Calculated properties

According to RPBE, a 6-atom W cluster on Ir(111) (lowest form found, unreacted with the surface) (remark: the same calculation in r2SCAN+rVV10 missed its lab check; a larger cell may hold a lower, longer shape) has a binding energy per atom against isolated adatoms (positive if bound) of 0.32 eV, an energy to detach one atom as an isolated adatom of 0.54 eV, an energy per atom relative to the bulk metal of 1.20 eV, a binding energy per atom against free atoms (positive if bound) of 6.45 eV, an energy to split into adsorbed clusters of 4 and 2 atoms of 1.49 eV and an energy to split into adsorbed clusters of 3 and 3 atoms of 0.66 eV.